Task: estimate the r2SCAN + spin-orbit coupling result for Ca3TeS2 (space group P-3m1).
Answer: ni(900 K) 2.2e+16 per cm³